We ran r2SCAN+D3(BJ) on titanium tin selenide (Ti<sub>2</sub>SnSe<sub>6</sub>) [P-31m] and found that its volume is 23.5 Å³/atom.
We ran EAM (force field) on Fe3Pt4Cu [P4/mmm] and found that its bulk modulus is 209 GPa.
As measured, ZnSiAs2 (I-42d) has a formation enthalpy of -92.9 kJ/mol. When zinc silicon arsenide [Pna2<sub>1</sub>] is calculated with TM (remark: doubtful: it includes the strain energy of another functional's geometry), the formation energy is -0.13 eV/atom.
When Hf4AlC2Te [P-6m2] is calculated with vdW-DF-cx, the density of states within about 0.2 eV of the Fermi level is 0.209 states/eV per atom.
We ran r2SCAN+D3(BJ) on CH<sub>6</sub>N<sub>4</sub>O<sub>4</sub> [P2<sub>1</sub>/c] (at a pressure of 4 GPa) (remark: doubtful) and found that its electron effective mass is 3.91 m_e.
When intermetallic WMo<sub>2</sub>Co [R-3m] is calculated with MVS, the magnetic moment is 0.37 μB/atom.
As measured, unstrained SnO (P4/nmm) has a refractive index of 2.78 (at 589 nm). We ran SCAN+rVV10 on SnO [Pca21] (+1.5% uniaxial strain along [100]) and found that its onset of strong absorption (10 per μm) is 2.884 eV, its reflectance at 589 nm is 24.21 %, its refractive index at 589 nm is 2.938, its extinction coefficient at 589 nm is 0.007, its refractive index at 193 nm is 1.528 and its extinction coefficient at 193 nm is 1.257.
When C<sub>4</sub>H<sub>20</sub>B<sub>4</sub>Cl<sub>2</sub>N<sub>2</sub>O<sub>6</sub> [P-1] (+1.6% axial strain in the [010] direction) is calculated with HSE06+D3, the calculated smallest direct gap is 5.453 eV and the hole mass (harmonic mean over directions) is 5.151 m_e.
We ran GW (G0W0@PBEsol) on KrF<sub>3</sub> [P2<sub>1</sub>/c] (at a pressure of 0.5 GPa) and found that its calculated band gap is 6.20 eV.
When Pb<sub>7</sub>SSe<sub>5</sub>Te [R3m] is calculated with vdW-DF2 (remark: doubtful: it includes the strain energy of another functional's geometry), the formation energy is -0.61 eV/atom.
We ran PBEsol on calcium magnesium silicide (Ca<sub>3</sub>MgSi<sub>6</sub>) [Pm] and found that its volume is 23.9 Å³/atom.
When Rb2Ge2Se5 [P21/c] is calculated with PBEsol, the volume is 34.1 Å³/atom.